Calculated properties

Crystal & Functional & Eckart tunnelling factor κ at 100 °C for the highest TS & Eckart tunnelling factor κ at 200 °C for the highest TS & Eckart tunnelling factor κ at 300 °C for the highest TS & Eckart tunnelling factor κ at 400 °C for the highest TS \\
\hline
gas-phase metathesis reaction V(N(CH3)2)4 + AlH3 ⟶ VH(N(CH3)2)3 + AlH2(N(CH3)2) & ωB97M-V//ωB97X-D3(BJ) & 1 & 1 & 1 & 1 \\